According to harmonic transition-state theory on RPBE//rev-vdW-DF2, the surface reaction RuCl2(CO)3(ads) + Al(ads) → RuCl(CO)3(ads) + AlCl(ads) on Ru(0001) has a lg(k_f/s⁻¹) at 200 °C, site-normalised, unit coverages of 10.2, a lg(k_f/s⁻¹) at 300 °C, site-normalised, unit coverages of 10.7, a lg(k_f/s⁻¹) at 400 °C, site-normalised, unit coverages of 11.0 and a log10 k_b (s⁻¹ per site, unit coverages) at 300 °C of 0.4.
According to harmonic transition-state theory on optB88-vdW//rev-vdW-DF2, the splitting of an adsorbed C2H6 molecule into 2 CH3 adspecies on Rh(211) (remark: the same calculation in rev-vdW-DF2 missed its lab check on barriers) has a log₁₀ of the forward rate constant k_f (s⁻¹) at 200 °C of -2.6, a log₁₀ of the forward rate constant k_f (s⁻¹) at 300 °C of 0.0, a log₁₀ of the forward rate constant k_f (s⁻¹) at 400 °C of 1.9, a log10 k_b (s⁻¹ per site, unit coverages) at 300 °C of -2.0 and a log10 of the reaction probability per gas-surface collision at 300 °C of -11.0.
At the harmonic transition-state theory on optB88-vdW//rev-vdW-DF2 level, the step MoCl* + H* ⟶ HCl* + Mo* on the Mo(111) slab (remark: the same calculation in rev-vdW-DF2 missed its lab check on barriers; freeing the products takes more than this barrier; the saddle is mainly another motion than the bond's breaking; a reactant or product has no intact minimum) shows a lg(k_f/s⁻¹) at 200 °C, site-normalised, unit coverages of -13.4, a lg(k_f/s⁻¹) at 300 °C, site-normalised, unit coverages of -8.6 and a lg(k_f/s⁻¹) at 400 °C, site-normalised, unit coverages of -5.2.